With r2SCAN+rVV10 with HSE06 band edges, we obtain for single-layer MoSi2N4 in contact with HfTe2 (remark: this method failed a lab check: a barrier's change between two contacts, against spectra) an n-type Schottky barrier height of 1.22 eV and a p-type Schottky barrier height of 1.157 eV.
Calculations on GaAs with an amorphous Zr0.6Ta0.4O2.2 overlayer with r2SCAN (remark: a learned potential made the glass; this method failed its lab check) yield a density ρ of the insulating film of 6.097 g cm⁻³ and a high-frequency dielectric constant of the insulator of 4.300.
Calculations on GaN with an amorphous Si0.4Ge0.6O2 overlayer with r2SCAN with hybrid band edges (remark: a learned potential made the glass; this method failed a lab check: barrier for electrons) yield a conduction band offset (insulator relative to the semiconductor) of 1.755 eV.
Calculations on the α-FeSi2–GaSb (001) interface with r2SCAN with HSE06 band edges (remark: this method failed a lab check: a barrier's change between two contacts on one III–V crystal; this method failed a lab check: a barrier's change between two nitrides or other such compounds on Si or Ge) yield an n-type Schottky barrier height of 0.37 eV and a p-type Schottky barrier height of 0.16 eV.
Calculations on PbTiO3 (100) [Pm-3m] deposited on GaSe (0001) [P6_3/mmc] with r2SCAN+rVV10 with HSE06 band edges yield a hole barrier from the film into the substrate of -0.98 eV and an electron barrier from the substrate into the film of -0.07 eV.
With r2SCAN+rVV10, we obtain for a film of LaAlO3 (01-12) [R-3c] on Rh (100) [Fm-3m] (remark: an idealized interface; this method failed its lab check) a relaxed-ion A/C of the interface of 1.6 m²/F and an added EOT (electronic + ionic response) of 0.5 angstrom.
Calculations on a film of MoS2 (0001) [P6_3/mmc] on Sr2B2O5 (001) [P2_1/c] with r2SCAN+rVV10 yield a work of separation W_sep of 0.38 J/m2, a minimum atom–atom distance between film and substrate of 2.99 angstrom and an interface dipole (ID) of 0.30 eV.
With r2SCAN+rVV10, we obtain for a film of Ag3PS4 (010) [Pmn2_1] on PbTi3O7 (001) [P2_1/m] a work of separation W_sep of 0.66 J/m2, a minimum atom–atom distance between film and substrate of 2.38 angstrom and an interface dipole (ID) of -0.25 eV.
Calculations on In_Si substitutional impurity at the TiSi(010)∥Si(110) interface (1.59×10¹⁴ per cm²) with HSE06 (remark: the contact is strongly strained; the reference site may not be converged; an idealized interface; the same calculation in r2SCAN failed its lab check) yield a segregation energy relative to bulk silicon of -1.77 eV, a segregation energy from bulk TiSi of -2.67 eV and an E(impurity in TiSi) − E(impurity in Si) of 0.90 eV.
With r2SCAN+rVV10, we obtain for Ni(111) on BN(110) (zinc blende structure) (remark: this method failed its lab check) a work of separation W_sep of 2.10 J/m2, a work of adhesion (capped at twice the metal surface energy) of 2.10 J/m2 and an equilibrium contact angle of 99 degrees. As measured, Ni on BN (cubic) has a work of adhesion of 0.465 J/m² (polycrystal, liquid metal, high pressure high temperature contact, from solidified droplets, wetting angle).
With r2SCAN, we obtain for the IrSn2–β-Ga2O3 (001) interface an interfacial energy per unit area (γ_int) of 1.33 J/m2.
Calculations on the AuGa2–AlGaSb2 (110) interface with r2SCAN yield an interfacial energy per unit area (γ_int) of 0.51 J/m2.
With r2SCAN, we obtain for a MnZr/amorphous ZrO2 stack (remark: a learned potential made the glass; this method failed a lab check: effective work function on HfO₂) an effective workfunction Φ_eff of 3.693 eV.
Calculations on a film of Ir (001) on B-type pentoxide-structured Nb2O5 (111) with r2SCAN+rVV10 with HSE06 band edges yield an n-type Schottky barrier height of 0.94 eV.
With r2SCAN+rVV10, we obtain for Im-3m Mo(100) on I-42m Zr3GeO8(001) (remark: this method failed a lab check: work of separation) a work of separation W_sep of 2.37 J/m2.
With r2SCAN+rVV10, we obtain for a film of Sc2S3 (001) [Fddd] on ZnTe (110) [F-43m] a work of separation W_sep of 0.32 J/m2, a minimum atom–atom distance between film and substrate of 2.42 angstrom and an interface dipole (ID) of 0.10 eV.
With r2SCAN+rVV10, we obtain for Fe(110) on Ta2C(01−11) (anti-CdI2 structure) a work of separation W_sep of 4.17 J/m2, a work of adhesion (capped at twice the metal surface energy) of 4.17 J/m2, an equilibrium contact angle of 62 degrees and a metal–substrate distance of 2.05 angstrom.
With r2SCAN+rVV10 with HSE06 band edges, we obtain for Tl(0001) on YF3(111) (β-YF3 structure) an n-type Schottky barrier height of 3.62 eV.
Calculations on Pm-3m ScPt3(111) on Fm-3m HfO2(111) with r2SCAN+rVV10 yield a minimum atom–atom distance between film and substrate of 2.00 angstrom and an interface dipole (ID) of 0.74 eV.
With r2SCAN+rVV10, we obtain for a film of MgO (100) [Fm-3m] on HfSiO4 (110) [I4_1/amd] a work of separation W_sep of 0.89 J/m2, a minimum atom–atom distance between film and substrate of 2.08 angstrom and an interface dipole (ID) of -1.29 eV.
Calculations on Cu2HgSiTe4 (001) [I-42m] deposited on NaYS2 (10-14) [R-3m] with r2SCAN+rVV10 with HSE06 band edges yield a hole barrier from the film into the substrate of 1.60 eV and an electron barrier from the substrate into the film of -0.89 eV.
Calculations on the TiCu–diamond (001) interface with r2SCAN with HSE06 band edges (remark: this method failed its lab check) yield an n-type Schottky barrier height of 3.70 eV and a p-type Schottky barrier height of 1.60 eV.
Calculations on a film of ZrSi2 (010) [Cmcm] on LiF (100) [Fm-3m] with r2SCAN+rVV10 yield a minimum atom–atom distance between film and substrate of 2.42 angstrom.
Calculations on Ia-3 Dy2O3(110) on Pm-3m LaAlO3(110) with r2SCAN+rVV10 with HSE06 band edges (remark: 4f levels left out) yield a hole barrier from the film into the substrate of 0.21 eV and an electron barrier from the substrate into the film of 0.83 eV.